Relaxed structures from a DFT study of Sn on Ti's site at the prismatic ⟨a⟩ edge dislocation in Ti (P63/mmc)

They can include metastable forms and reference structures, such as a clean host or a free molecule. Learned potentials proposed many of the starting structures, and made any amorphous part.

The defect in the dipole's cell (SnTi647), relaxed in PBEsol with the first 420 atoms held:
648
Lattice="39.0903 0 0 1.3669 30.2865 0 0 0 9.1859" pbc="T T T"
Ti 35.373 1.464 0.001
Ti 38.375 1.549 0.001
Ti 2.349 1.72 0.001
Ti 5.351 1.794 0.001
Ti 8.366 1.8 0.001
Ti 11.387 1.804 0.001
Ti 14.396 1.802 0.001
Ti 30.874 3.868 0.001
Ti 33.861 3.909 0.001
Ti 36.849 3.979 0.001
Ti 0.764 4.079 0.001
Ti 18.945 4.115 0.001
Ti 3.854 4.269 0.001
Ti 6.862 4.295 0.001
Ti 9.87 4.295 0.001
Ti 12.877 4.305 0.001
Ti 15.878 4.289 0.001
Ti 26.432 6.398 0.001
Ti 29.382 6.362 0.001
Ti 32.337 6.375 0.001
Ti 35.302 6.436 0.001
Ti 23.477 6.478 0.001
Ti 38.282 6.525 0.001
Ti 2.228 6.642 0.002
Ti 20.506 6.574 0.001
Ti 17.483 6.685 0.001
Ti 5.391 6.898 0.001
Ti 8.375 6.884 0.002
Ti 11.351 6.891 0.001
Ti 14.333 6.92 0.001
Ti 27.943 8.894 0.002
Ti 30.827 8.877 0.002
Ti 33.71 8.913 0.002
Ti 25.071 8.961 0.001
Ti 36.578 9 0.001
Ti 22.211 9.059 0.001
Ti 39.423 9.109 0.001
Ti 19.377 9.171 0.001
Ti 3.113 9.296 0.001
Ti 16.602 9.344 0.001
Ti 5.839 9.607 0.001
Ti 8.523 9.632 0
Ti 11.192 9.638 0.001
Ti 13.875 9.627 0
Ti 29.385 11.42 0.002
Ti 32.224 11.43 0.001
Ti 26.554 11.479 0.002
Ti 35.054 11.508 0.001
Ti 23.729 11.575 0.001
Ti 37.869 11.627 0.001
Ti 20.923 11.703 0.001
Ti 1.561 11.802 0.001
Ti 18.141 11.864 0.001
Ti 4.327 12.024 0.001
Ti 15.372 12.058 0
Ti 7.117 12.158 0
Ti 9.85 12.176 0
Ti 12.583 12.172 0
Ti 33.586 14.032 0.001
Ti 36.386 14.142 0.001
Ti 39.161 14.312 0.001
Ti 19.621 14.385 0.001
Ti 2.85 14.49 0
Ti 16.836 14.532 0
Ti 5.649 14.619 0
Ti 14.035 14.642 0
Ti 8.451 14.713 0
Ti 11.234 14.721 0
Ti 34.924 16.655 0.001
Ti 37.693 16.821 0.001
Ti 1.383 16.986 0.001
Ti 4.19 17.102 0
Ti 15.478 17.134 0
Ti 7.008 17.199 0
Ti 12.66 17.216 0
Ti 9.834 17.254 0
Ti 38.987 19.47 0.001
Ti 2.712 19.585 0
Ti 5.546 19.679 0
Ti 8.393 19.742 0
Ti 14.098 19.705 0
Ti 11.25 19.751 0
Ti 37.467 21.936 0.001
Ti 1.205 22.046 0.001
Ti 4.048 22.139 0
Ti 6.919 22.209 0
Ti 9.806 22.24 0
Ti 12.693 22.23 0
Ti 38.474 24.483 0.001
Ti 2.381 24.583 0.001
Ti 5.343 24.656 0.001
Ti 8.299 24.703 0.001
Ti 11.252 24.716 0.001
Ti 14.201 24.69 0
Ti 39.858 26.967 0.001
Ti 3.774 27.076 0.001
Ti 6.763 27.138 0.001
Ti 9.754 27.17 0.001
Ti 12.748 27.167 0.001
Ti 38.268 29.313 0.001
Ti 2.236 29.48 0.001
Ti 5.241 29.573 0.001
Ti 8.236 29.614 0.001
Ti 11.249 29.623 0.001
Ti 14.257 29.614 0.001
Ti 36.899 0.769 2.298
Ti 0.867 0.935 2.298
Ti 3.864 1.004 2.298
Ti 6.856 1.041 2.298
Ti 9.875 1.048 2.298
Ti 12.889 1.037 2.298
Ti 32.376 3.125 2.298
Ti 35.368 3.178 2.298
Ti 38.373 3.281 2.298
Ti 2.346 3.454 2.298
Ti 5.339 3.489 2.298
Ti 8.357 3.471 2.298
Ti 11.383 3.473 2.298
Ti 14.395 3.491 2.297
Ti 17.376 3.454 2.297
Ti 24.949 5.619 2.298
Ti 27.9 5.572 2.298
Ti 30.854 5.567 2.298
Ti 33.814 5.604 2.298
Ti 22 5.694 2.297
Ti 36.776 5.669 2.298
Ti 0.678 5.772 2.298
Ti 19.022 5.796 2.297
Ti 3.771 5.925 2.298
Ti 6.843 5.861 2.298
Ti 9.865 5.852 2.298
Ti 12.887 5.869 2.298
Ti 15.95 5.94 2.297
Ti 29.377 8.042 2.298
Ti 23.627 8.146 2.298
Ti 26.494 8.072 2.298
Ti 32.266 8.056 2.298
Ti 35.148 8.111 2.298
Ti 20.787 8.239 2.297
Ti 38.002 8.199 2.298
Ti 1.756 8.311 2.298
Ti 7.156 8.42 2.299
Ti 9.861 8.409 2.297
Ti 12.566 8.43 2.298
Ti 17.958 8.35 2.297
Ti 4.507 8.522 2.297
Ti 15.214 8.545 2.297
Ti 27.948 10.547 2.298
Ti 30.805 10.533 2.298
Ti 25.107 10.613 2.298
Ti 33.66 10.571 2.298
Ti 22.278 10.708 2.297
Ti 36.501 10.655 2.298
Ti 19.467 10.822 2.297
Ti 39.325 10.765 2.298
Ti 3.027 10.933 2.298
Ti 8.491 11.031 2.296
Ti 11.216 11.036 2.297
Ti 16.682 10.976 2.297
Ti 5.783 11.106 2.297
Ti 13.925 11.126 2.296
Ti 29.373 13.038 2.298
Ti 32.21 13.051 2.298
Ti 35.032 13.135 2.298
Ti 37.844 13.247 2.298
Ti 20.94 13.322 2.297
Ti 1.539 13.408 2.297
Ti 18.159 13.468 2.297
Ti 4.312 13.583 2.297
Ti 15.382 13.616 2.296
Ti 7.101 13.678 2.296
Ti 9.845 13.676 2.296
Ti 12.59 13.691 2.296
Ti 36.382 15.738 2.298
Ti 39.16 15.911 2.297
Ti 2.842 16.089 2.297
Ti 16.836 16.133 2.297
Ti 5.642 16.208 2.297
Ti 14.029 16.231 2.296
Ti 8.444 16.283 2.297
Ti 11.225 16.29 2.296
Ti 37.671 18.414 2.297
Ti 1.352 18.601 2.297
Ti 4.16 18.729 2.297
Ti 6.988 18.82 2.297
Ti 12.653 18.835 2.297
Ti 15.484 18.76 2.297
Ti 9.82 18.866 2.297
Ti 38.881 21.12 2.297
Ti 2.621 21.239 2.297
Ti 5.482 21.335 2.297
Ti 8.358 21.395 2.297
Ti 11.242 21.402 2.297
Ti 14.12 21.357 2.297
Ti 39.953 23.716 2.297
Ti 3.851 23.811 2.297
Ti 6.816 23.886 2.297
Ti 9.772 23.919 2.297
Ti 12.721 23.905 2.297
Ti 38.375 26.168 2.297
Ti 2.291 26.268 2.297
Ti 5.279 26.346 2.297
Ti 8.265 26.399 2.297
Ti 11.247 26.414 2.297
Ti 14.226 26.38 2.297
Ti 39.85 28.698 2.297
Ti 3.764 28.789 2.297
Ti 6.75 28.849 2.297
Ti 9.744 28.885 2.297
Ti 12.745 28.879 2.297
Ti 35.373 1.464 4.594
Ti 38.375 1.549 4.594
Ti 2.349 1.72 4.594
Ti 5.351 1.794 4.594
Ti 8.366 1.8 4.594
Ti 11.387 1.803 4.594
Ti 14.396 1.802 4.594
Ti 30.874 3.868 4.594
Ti 33.861 3.909 4.594
Ti 36.849 3.979 4.594
Ti 0.764 4.079 4.594
Ti 18.945 4.115 4.594
Ti 3.854 4.269 4.594
Ti 6.862 4.295 4.594
Ti 9.87 4.295 4.594
Ti 12.877 4.305 4.594
Ti 15.878 4.289 4.594
Ti 26.432 6.398 4.594
Ti 29.382 6.362 4.594
Ti 32.337 6.375 4.594
Ti 35.302 6.436 4.594
Ti 23.477 6.478 4.594
Ti 38.282 6.525 4.594
Ti 2.228 6.642 4.595
Ti 20.506 6.574 4.594
Ti 17.483 6.685 4.594
Ti 5.39 6.898 4.594
Ti 8.375 6.884 4.595
Ti 11.351 6.89 4.594
Ti 14.332 6.92 4.594
Ti 27.943 8.894 4.594
Ti 30.827 8.877 4.595
Ti 33.71 8.913 4.595
Ti 25.071 8.961 4.594
Ti 36.578 9 4.594
Ti 22.211 9.059 4.594
Ti 39.423 9.109 4.594
Ti 19.377 9.171 4.594
Ti 3.113 9.296 4.594
Ti 16.602 9.344 4.594
Ti 5.839 9.607 4.594
Ti 8.523 9.632 4.593
Ti 11.192 9.638 4.594
Ti 13.875 9.628 4.593
Ti 29.385 11.419 4.595
Ti 32.224 11.43 4.594
Ti 26.554 11.479 4.594
Ti 35.054 11.508 4.594
Ti 23.729 11.575 4.594
Ti 37.869 11.626 4.594
Ti 20.923 11.703 4.594
Ti 1.561 11.802 4.594
Ti 18.142 11.864 4.594
Ti 4.327 12.024 4.593
Ti 15.372 12.058 4.593
Ti 7.117 12.158 4.593
Ti 9.85 12.176 4.593
Ti 12.583 12.172 4.593
Ti 33.586 14.032 4.594
Ti 36.386 14.142 4.594
Ti 39.161 14.313 4.594
Ti 19.621 14.385 4.594
Ti 2.85 14.49 4.593
Ti 16.836 14.532 4.593
Ti 5.649 14.619 4.593
Ti 14.035 14.642 4.593
Ti 8.451 14.714 4.593
Ti 11.234 14.721 4.593
Ti 34.924 16.655 4.594
Ti 37.693 16.821 4.594
Ti 1.383 16.986 4.594
Ti 4.19 17.102 4.593
Ti 15.478 17.134 4.593
Ti 7.008 17.199 4.593
Ti 12.66 17.216 4.593
Ti 9.834 17.254 4.593
Ti 38.987 19.47 4.594
Ti 2.712 19.585 4.593
Ti 5.546 19.679 4.593
Ti 8.393 19.742 4.593
Ti 14.098 19.705 4.593
Ti 11.25 19.751 4.593
Ti 37.467 21.935 4.594
Ti 1.205 22.046 4.594
Ti 4.048 22.139 4.593
Ti 6.919 22.209 4.593
Ti 9.806 22.24 4.593
Ti 12.693 22.23 4.593
Ti 38.474 24.483 4.594
Ti 2.381 24.582 4.593
Ti 5.343 24.656 4.594
Ti 8.299 24.703 4.593
Ti 11.252 24.716 4.593
Ti 14.201 24.69 4.593
Ti 39.858 26.967 4.594
Ti 3.774 27.076 4.594
Ti 6.763 27.138 4.594
Ti 9.754 27.17 4.594
Ti 12.748 27.167 4.594
Ti 38.268 29.313 4.594
Ti 2.236 29.48 4.594
Ti 5.241 29.573 4.594
Ti 8.236 29.614 4.594
Ti 11.249 29.623 4.594
Ti 14.257 29.615 4.594
Ti 36.899 0.769 6.89
Ti 0.867 0.935 6.891
Ti 3.864 1.004 6.89
Ti 6.856 1.041 6.891
Ti 9.875 1.048 6.891
Ti 12.889 1.037 6.89
Ti 32.376 3.125 6.891
Ti 35.368 3.178 6.891
Ti 38.373 3.281 6.891
Ti 2.346 3.454 6.891
Ti 5.339 3.489 6.891
Ti 8.357 3.471 6.891
Ti 11.383 3.473 6.891
Ti 14.395 3.491 6.89
Ti 17.376 3.454 6.89
Ti 24.949 5.619 6.891
Ti 27.901 5.572 6.891
Ti 30.854 5.567 6.891
Ti 33.814 5.604 6.891
Ti 22 5.694 6.89
Ti 36.776 5.669 6.891
Ti 0.678 5.773 6.891
Ti 19.022 5.796 6.89
Ti 3.771 5.925 6.891
Ti 6.843 5.861 6.89
Ti 9.865 5.852 6.891
Ti 12.887 5.869 6.891
Ti 15.95 5.94 6.89
Ti 29.377 8.042 6.891
Ti 23.627 8.146 6.891
Ti 26.494 8.072 6.891
Ti 32.266 8.056 6.891
Ti 35.148 8.111 6.891
Ti 20.787 8.239 6.89
Ti 38.002 8.199 6.891
Ti 1.756 8.311 6.891
Ti 7.156 8.42 6.893
Ti 9.861 8.409 6.89
Ti 12.566 8.43 6.89
Ti 17.958 8.35 6.89
Ti 4.507 8.522 6.89
Ti 15.214 8.545 6.89
Ti 27.948 10.547 6.891
Ti 30.805 10.533 6.891
Ti 25.107 10.613 6.891
Ti 33.66 10.571 6.891
Ti 22.278 10.708 6.89
Ti 36.501 10.655 6.891
Ti 19.467 10.822 6.89
Ti 39.325 10.765 6.891
Ti 3.027 10.933 6.891
Ti 8.491 11.031 6.889
Ti 11.216 11.037 6.89
Ti 16.682 10.977 6.89
Ti 5.783 11.106 6.89
Ti 13.925 11.126 6.889
Ti 29.373 13.038 6.891
Ti 32.21 13.051 6.891
Ti 35.033 13.135 6.891
Ti 37.844 13.247 6.891
Ti 20.94 13.322 6.89
Ti 1.539 13.408 6.89
Ti 18.159 13.468 6.89
Ti 4.312 13.583 6.89
Ti 15.382 13.616 6.889
Ti 7.101 13.678 6.889
Ti 9.845 13.676 6.89
Ti 12.59 13.691 6.889
Ti 36.382 15.738 6.891
Ti 39.16 15.911 6.89
Ti 2.842 16.089 6.89
Ti 16.835 16.133 6.89
Ti 5.642 16.209 6.89
Ti 14.029 16.231 6.89
Ti 8.444 16.283 6.89
Ti 11.226 16.29 6.89
Ti 37.67 18.414 6.89
Ti 1.352 18.601 6.89
Ti 4.16 18.729 6.89
Ti 6.988 18.82 6.89
Ti 12.653 18.835 6.89
Ti 15.484 18.76 6.89
Ti 9.82 18.866 6.89
Ti 38.881 21.12 6.891
Ti 2.621 21.239 6.89
Ti 5.482 21.335 6.89
Ti 8.358 21.395 6.89
Ti 11.242 21.402 6.89
Ti 14.12 21.357 6.89
Ti 39.953 23.716 6.89
Ti 3.851 23.811 6.89
Ti 6.816 23.886 6.89
Ti 9.772 23.919 6.89
Ti 12.721 23.905 6.89
Ti 38.375 26.168 6.89
Ti 2.291 26.268 6.89
Ti 5.279 26.346 6.89
Ti 8.265 26.399 6.89
Ti 11.247 26.414 6.89
Ti 14.226 26.38 6.89
Ti 39.85 28.698 6.89
Ti 3.764 28.789 6.89
Ti 6.75 28.849 6.89
Ti 9.744 28.885 6.89
Ti 12.745 28.879 6.89
Ti 26.385 1.404 0.001
Ti 29.388 1.387 0.001
Ti 32.388 1.414 0.001
Ti 23.405 1.476 0.001
Ti 20.428 1.568 0.001
Ti 17.385 1.737 0.001
Ti 24.911 3.928 0.001
Ti 27.89 3.871 0.001
Ti 21.939 4.013 0.001
Ti 27.994 14.011 0.001
Ti 30.789 13.97 0.001
Ti 25.189 14.1 0.001
Ti 22.398 14.227 0.001
Ti 26.632 16.619 0.001
Ti 29.413 16.565 0.001
Ti 32.147 16.571 0.001
Ti 23.854 16.751 0.001
Ti 21.083 16.908 0.001
Ti 18.288 17.034 0.001
Ti 28.077 19.126 0.001
Ti 33.473 19.149 0.001
Ti 25.317 19.237 0.001
Ti 30.779 19.211 0.001
Ti 36.211 19.305 0.001
Ti 22.566 19.411 0
Ti 19.759 19.529 0.001
Ti 16.934 19.625 0.001
Ti 26.818 21.666 -0.001
Ti 34.744 21.74 0.002
Ti 29.44 21.828 -0.001
Ti 24.092 21.916 0
Ti 21.259 22.007 0
Ti 18.425 22.097 0
Ti 15.568 22.177 0.001
Sn 26.082 24.321 0.002
Ti 35.338 24.343 0.001
Ti 29.189 24.42 0.001
Ti 32.27 24.415 0.001
Ti 17.14 24.629 0.001
Ti 20.071 24.553 0.001
Ti 24.652 26.801 0.001
Ti 27.759 26.778 0
Ti 30.769 26.795 0.001
Ti 33.797 26.784 0.001
Ti 36.795 26.791 0.001
Ti 21.656 26.952 0.001
Ti 15.726 27.131 0.001
Ti 18.696 27.066 0.001
Ti 26.23 29.223 0.001
Ti 29.253 29.233 0.001
Ti 32.282 29.226 0.001
Ti 23.26 29.321 0
Ti 35.275 29.252 0.001
Ti 20.22 29.489 0.001
Ti 17.238 29.575 0.001
Ti 24.872 0.673 2.292
Ti 27.88 0.663 2.298
Ti 30.898 0.66 2.296
Ti 33.896 0.686 2.297
Ti 21.886 0.758 2.302
Ti 18.849 0.927 2.297
Ti 15.871 0.997 2.297
Ti 26.382 3.125 2.296
Ti 29.381 3.108 2.296
Ti 23.403 3.181 2.299
Ti 20.416 3.292 2.297
Ti 26.551 13.104 2.298
Ti 23.739 13.198 2.297
Ti 30.782 15.542 2.298
Ti 27.982 15.593 2.298
Ti 33.585 15.616 2.298
Ti 25.185 15.696 2.298
Ti 22.396 15.829 2.297
Ti 19.62 15.995 2.297
Ti 29.412 18.087 2.302
Ti 32.139 18.088 2.3
Ti 26.643 18.164 2.296
Ti 34.913 18.199 2.298
Ti 23.87 18.332 2.302
Ti 21.104 18.525 2.296
Ti 18.308 18.656 2.296
Ti 28.11 20.631 2.306
Ti 30.768 20.634 2.298
Ti 33.424 20.624 2.299
Ti 25.388 20.814 2.305
Ti 36.127 20.919 2.298
Ti 22.662 21.075 2.287
Ti 19.84 21.173 2.295
Ti 16.988 21.274 2.296
Ti 27.811 23.344 2.309
Ti 33.742 23.349 2.296
Ti 30.76 23.389 2.285
Ti 36.907 23.603 2.297
Ti 21.593 23.668 2.296
Ti 15.664 23.845 2.297
Ti 18.616 23.756 2.298
Ti 26.309 25.999 2.329
Ti 29.283 25.998 2.317
Ti 32.284 25.978 2.296
Ti 35.283 25.987 2.296
Ti 23.114 26.143 2.321
Ti 20.152 26.23 2.303
Ti 17.193 26.313 2.296
Ti 24.734 28.497 2.31
Ti 27.755 28.478 2.292
Ti 30.773 28.484 2.294
Ti 33.784 28.474 2.299
Ti 36.786 28.528 2.297
Ti 21.676 28.677 2.293
Ti 15.73 28.833 2.297
Ti 18.701 28.767 2.298
Ti 24.646 23.561 2.382
Ti 26.384 1.413 4.594
Ti 29.392 1.394 4.594
Ti 32.391 1.415 4.594
Ti 23.415 1.47 4.594
Ti 20.426 1.569 4.594
Ti 17.384 1.735 4.594
Ti 24.913 3.931 4.594
Ti 27.891 3.872 4.594
Ti 21.938 4.011 4.594
Ti 27.994 14.013 4.594
Ti 30.788 13.971 4.594
Ti 25.19 14.101 4.594
Ti 22.399 14.227 4.594
Ti 26.636 16.627 4.594
Ti 29.41 16.574 4.594
Ti 32.143 16.573 4.594
Ti 23.854 16.749 4.594
Ti 21.084 16.908 4.594
Ti 18.287 17.034 4.594
Ti 25.328 19.239 4.594
Ti 28.06 19.164 4.594
Ti 30.769 19.242 4.594
Ti 33.471 19.154 4.593
Ti 36.21 19.306 4.593
Ti 22.556 19.414 4.594
Ti 19.752 19.528 4.593
Ti 16.931 19.623 4.593
Ti 34.743 21.744 4.594
Ti 26.749 21.772 4.59
Ti 24.048 21.853 4.592
Ti 29.41 21.877 4.593
Ti 32.107 21.861 4.592
Ti 21.244 21.999 4.593
Ti 18.422 22.093 4.594
Ti 15.567 22.176 4.593
Ti 35.338 24.344 4.594
Ti 23.021 24.447 4.594
Ti 26.285 24.39 4.594
Ti 29.266 24.431 4.593
Ti 32.278 24.42 4.594
Ti 20.081 24.549 4.593
Ti 17.141 24.632 4.593
Ti 24.753 26.731 4.593
Ti 27.749 26.828 4.594
Ti 30.801 26.825 4.594
Ti 33.807 26.784 4.594
Ti 36.795 26.791 4.594
Ti 21.664 26.97 4.594
Ti 15.726 27.13 4.593
Ti 18.69 27.065 4.594
Ti 26.253 29.246 4.593
Ti 29.262 29.236 4.594
Ti 32.285 29.239 4.594
Ti 23.258 29.296 4.594
Ti 35.28 29.256 4.594
Ti 20.226 29.488 4.593
Ti 17.237 29.577 4.594
Ti 24.647 23.56 6.807
Ti 24.872 0.673 6.895
Ti 27.88 0.663 6.89
Ti 30.898 0.66 6.893
Ti 33.896 0.686 6.891
Ti 21.886 0.758 6.886
Ti 18.849 0.927 6.89
Ti 15.871 0.997 6.891
Ti 26.382 3.126 6.892
Ti 29.381 3.108 6.892
Ti 23.403 3.181 6.889
Ti 20.415 3.292 6.891
Ti 26.551 13.104 6.891
Ti 23.739 13.198 6.89
Ti 30.782 15.542 6.89
Ti 27.982 15.593 6.89
Ti 33.585 15.616 6.89
Ti 25.185 15.696 6.889
Ti 22.396 15.83 6.89
Ti 19.62 15.994 6.89
Ti 29.412 18.087 6.886
Ti 32.139 18.088 6.887
Ti 26.643 18.164 6.893
Ti 34.913 18.199 6.889
Ti 23.871 18.331 6.886
Ti 21.103 18.525 6.891
Ti 18.308 18.657 6.891
Ti 28.109 20.631 6.882
Ti 30.768 20.634 6.889
Ti 33.424 20.624 6.887
Ti 25.387 20.813 6.881
Ti 36.126 20.919 6.89
Ti 22.663 21.077 6.899
Ti 19.841 21.172 6.891
Ti 16.987 21.274 6.89
Ti 27.812 23.345 6.879
Ti 33.741 23.349 6.892
Ti 30.76 23.389 6.903
Ti 36.907 23.603 6.89
Ti 21.59 23.667 6.89
Ti 15.664 23.845 6.889
Ti 18.616 23.757 6.889
Ti 26.306 25.999 6.859
Ti 29.283 25.997 6.87
Ti 32.284 25.978 6.891
Ti 35.283 25.987 6.891
Ti 23.115 26.144 6.867
Ti 20.152 26.229 6.885
Ti 17.193 26.313 6.891
Ti 24.735 28.497 6.877
Ti 27.755 28.479 6.896
Ti 30.773 28.484 6.893
Ti 33.784 28.474 6.888
Ti 36.786 28.528 6.891
Ti 21.676 28.677 6.894
Ti 15.73 28.833 6.89
Ti 18.701 28.767 6.889
Ti 32.117 21.848 9.185
Ti 23.045 24.455 9.184
